DFT results

Within GGA-PBEsol, rock-salt zirconium mononitride (space group Fm-3m, No. 225) (-1.6% axial strain in the [110] direction) is found to have a ρ of 7.458 g/cm³, an average nearest-neighbor distance ⟨d_NN⟩ of 2.267 angstrom, a shortest N nearest-neighbour distance of 2.267 angstrom, a largest N–ligand distance in the first coordination shell of 2.280 angstrom and a mean ε_trans of 0.477 %. Experiment gives unstrained ZrN (cubic, Fm-3m) a density of 7.09 g/cm³ (298 K).